Task: estimate the r²SCAN result for the Mössbauer hyperfine parameters of 99Ru in VRu₂Zn (No. 63).
Answer: Ru Mössbauer isomer shift with respect to ruthenium metal -0.22 mm/s, signed quadrupole coupling constant (QCC) of Ru 0.25 mm/s, principal component of the electric field gradient at the ruthenium site 3.27 ×10²¹ V/m² and Ru-site field-gradient asymmetry parameter 0.65

Q: What does r²SCAN give for La₂Ru₂Ge₂B (No. 12)?
A: The orbital-resolved DOS at E_F for La 5d (eV⁻¹ per La atom) is 0.65, the orbital-resolved DOS at E_F for La 4f (eV⁻¹ per La atom) is 0.051, the orbital-resolved DOS at E_F for Ru 4d (eV⁻¹ per Ru atom) is 0.46, the orbital-resolved DOS at E_F for Ge 4s (eV⁻¹ per Ge atom) is 0.019, the orbital-resolved DOS at E_F for Ge 4p (eV⁻¹ per Ge atom) is 0.16 and the orbital-resolved DOS at E_F for B 2p (eV⁻¹ per B atom) is 0.17.

Q: What does r²SCAN+rVV10 give for CsTlSnBr₆ (No. 149)?
A: The E(VB) − E(VB−1) is 0.37 eV.

Task: estimate the r²SCAN result for SrSc2S4 (Cmcm).
Answer: Sc 3d electron count per atom (filled states) 1.6, S 3p electron count per atom (filled states) 5.0 and barycentre of the filled part of the S 3p band referenced to the valence band edge E_v -2.15 eV

Q: What does r²SCAN give for La₂CuPuS₅ (No. 36)?
A: The V/N is 22.5 Å^3/atom.

Task: estimate the r²SCAN result for TiRh₅Ga₂ (No. 139) (remark: metallic, and in good metals electrons carry most of the heat).
Answer: B/G 2.15, v_l 5.94 km/s, transverse speed of sound 3.19 km/s, mean sound velocity v_m 3.56 km/s, T_Debye 442 K and minimum phonon thermal conductivity 1.2 W/m·K

Task: estimate the r²SCAN+rVV10 shifted to the HSE06 gap result for PoCl (C2/m).
Answer: long-wavelength limit of the optical refractive index n_∞ 3.26, high-frequency relative permittivity 10.6, refractive index at a wavelength of 589 nm 4.27, Δn(λ → ∞) 0.412, refractive-index anisotropy at 589 nm 1.036 and direct absorption edge (α = 1 μm⁻¹) 1.75 eV

Q: What does r²SCAN give for CsNaLaF₅ (No. 15)?
A: The energy above the ground-state hull is 109 meV/atom, the E_coh per atom is 4.88 eV per atom and the calculated density is 3.50 g/cc.

Q: What does r²SCAN+U give for Ba₃UHf₂O₉ (No. 164)?
A: The effective DOS N_v (T = 300 K) is 1.6e+20 cm⁻³, the splitting between the top valence band and the next same-spin band is 0.39 eV and the energy distance to the opposite-spin VBM is 3.00 eV.

Q: What does HSE give for KPuBr₆ (No. 148)?
A: The theoretical smallest direct gap is 1.50 eV.

Task: estimate the r²SCAN result for MoMn₂ (No. 194).
Answer: resistivity–mean free path product along the worst axis 34.5 ×10⁻¹⁶ Ω m²

Q: What does r²SCAN give for Zr₃Ir₂PdAl₃ (No. 189)?
A: The orbital-resolved DOS at E_F for Zr 4d (eV⁻¹ per Zr atom) is 0.50, the orbital-resolved DOS at E_F for Ir 5d (eV⁻¹ per Ir atom) is 0.40, the orbital-resolved DOS at E_F for Pd 4d (eV⁻¹ per Pd atom) is 0.12 and the orbital-resolved DOS at E_F for Al 3p (eV⁻¹ per Al atom) is 0.31.